Simulation summary

- Zn in place of one Si atom 0.6 Å below the Si-terminated hexagonal MoSi2(10-11) surface: rev-vdW-DF2 (remark: this method missed its lab check on pure metals) substitution energy of Zn for Si relative to bulk Zn and bulk Si 0.40 eV, impurity segregation energy, E(this site) − E(same site type 4.5 Å deep) -0.48 eV
- substitutional C at a lattice site 0.7 Å below the stepped Mo(321) surface, C displaced from the lattice site after relaxation: BEEF-vdW on rescaled rev-vdW-DF2 geometries (remark: the same calculation in rev-vdW-DF2 missed its lab check on pure metals; metastable, as a structure with a displaced host atom lies lower) C-on-Mo formation energy E<sub>form</sub> (chemical potentials: gas-phase CH<sub>4</sub> − 2 H<sub>2</sub> for C, elemental solid for Mo) 2.22 eV, impurity segregation energy, E(this site) − E(same site type 4.0 Å deep) -1.67 eV
- I substituting for one Pd atom at a depth of 4.5 Å in Pd(111): RPBE on rescaled rev-vdW-DF2 geometries (remark: the same calculation in rev-vdW-DF2 missed its lab check on pure metals) substitution energy of I for Pd (I referenced to gas-phase HI minus ½ H<sub>2</sub>, Pd to solid Pd) 0.83 eV
- N in place of one Ru atom 4.3 Å below the Al-terminated RuAl(100) surface, N relaxes off the site: rev-vdW-DF2 (remark: this method missed its lab check on pure metals) reaction energy of N-for-Ru substitution by NH<sub>3</sub> gas, with 3/2 H<sub>2</sub>(g) and solid Ru as by-products 2.79 eV
- As substituting for one Ir atom at a depth of 0.8 Å in Si-terminated IrSi(011), cell edges b₀ < a₀ < c₀, As sits off the site in the optimized structure: RPBE on rescaled rev-vdW-DF2 geometries (remark: the same calculation in rev-vdW-DF2 missed its lab check on pure metals; metastable, as the impurity lies lower away from the site) reaction energy of As-for-Ir substitution by AsH<sub>3</sub> gas, with 3/2 H<sub>2</sub>(g) and solid Ir as by-products 0.65 eV
- Co/Si-terminated CoSi(100) with one Si atom 0.6 Å below the surface replaced by Pt: RPBE on rescaled rev-vdW-DF2 geometries (remark: the same calculation in rev-vdW-DF2 missed its lab check on pure metals; the clean slab may be magnetic) substitution energy of Pt for Si relative to bulk Pt and bulk Si 1.39 eV
- As in place of one Si atom 5.1 Å below the Si-terminated C49-TiSi2(021) surface, axes a < c < b: r²SCAN+rVV10 on rescaled rev-vdW-DF2 geometries (remark: the same calculation in rev-vdW-DF2 missed its lab check on pure metals; the real surface would probably be partly covered by its own adatoms) reaction energy of As-for-Si substitution by AsH<sub>3</sub> gas, with 3/2 H<sub>2</sub>(g) and solid Si as by-products -0.38 eV
- Ti substituting for one Cu atom at a depth of 3.7 Å in Cu(110): r²SCAN+rVV10 on rescaled rev-vdW-DF2 geometries (remark: the same calculation in rev-vdW-DF2 missed its lab check on pure metals) substitution energy of Ti for Cu relative to bulk Ti and bulk Cu 0.33 eV
- As substituting for one Al atom in the top layer of Al/Sc-terminated Al<sub>3</sub>Sc(111): RPBE on rescaled rev-vdW-DF2 geometries (remark: the same calculation in rev-vdW-DF2 missed its lab check on pure metals; run without spin, though it may be magnetic) reaction energy of As-for-Al substitution by AsH<sub>3</sub> gas, with 3/2 H<sub>2</sub>(g) and solid Al as by-products -1.25 eV, impurity segregation energy, E(this site) − E(same site type 4.9 Å deep) -0.92 eV
- Pt substituting for one Nb atom at a depth of 4.1 Å in Si-terminated NbSi<sub>2</sub>(10-12): RPBE on rescaled rev-vdW-DF2 geometries (remark: the same calculation in rev-vdW-DF2 missed its lab check on pure metals) substitution energy of Pt for Nb relative to bulk Pt and bulk Nb 1.44 eV
- As substituting for one Al atom at a depth of 1.1 Å in Al-terminated Al<sub>3</sub>Ti(110): rev-vdW-DF2 (remark: this method missed its lab check on pure metals) reaction energy of As-for-Al substitution by AsH<sub>3</sub> gas, with 3/2 H<sub>2</sub>(g) and solid Al as by-products -1.32 eV, impurity segregation energy, E(this site) − E(same site type 4.0 Å deep) -0.10 eV
- Al-terminated γ-TiAl(110) with one Ti atom replaced by B at a depth of 4.2 Å, Miller indices in the 4-atom cell setting: rev-vdW-DF2 (remark: this method missed its lab check on pure metals) reaction energy of B-for-Ti substitution by BH<sub>3</sub> gas, with 3/2 H<sub>2</sub>(g) and solid Ti as by-products 0.63 eV
- Si-doped Rh(111) (one substitutional Si in the topmost layer): rev-vdW-DF2 (remark: this method missed its lab check on pure metals) substitution energy of Si for Rh relative to bulk Si and bulk Rh -1.80 eV, impurity segregation energy, E(this site) − E(same site type 4.3 Å deep) -0.67 eV
- Ni-terminated δ-Ni<sub>2</sub>Si(100) with In substituted for one Si atom 3.1 Å below the surface, axes chosen so that b < a < c: RPBE on rescaled rev-vdW-DF2 geometries (remark: the same calculation in rev-vdW-DF2 missed its lab check on pure metals; the clean slab may be magnetic) reaction energy of In-for-Si substitution by InH<sub>3</sub> gas, with 3/2 H<sub>2</sub>(g) and solid Si as by-products 0.31 eV
- substitutional Ge at a top-layer Si site of the Si-terminated CoSi<sub>2</sub>(111) surface: r²SCAN+rVV10 on rescaled rev-vdW-DF2 geometries (remark: the same calculation in rev-vdW-DF2 missed its lab check on pure metals; the thin clean slab is slightly more stable with its upper planes slid) substitution energy of Ge for Si relative to bulk Ge and bulk Si 0.05 eV, impurity segregation energy, E(this site) − E(same site type 6.1 Å deep) -0.68 eV
- As substituting for one Si atom at a depth of 0.4 Å in Sc-terminated ScSi(010), axes c < a < b: rev-vdW-DF2 (remark: this method missed its lab check on pure metals) reaction energy of As-for-Si substitution by AsH<sub>3</sub> gas, with 3/2 H<sub>2</sub>(g) and solid Si as by-products -1.28 eV, impurity segregation energy, E(this site) − E(same site type 5.4 Å deep) -0.14 eV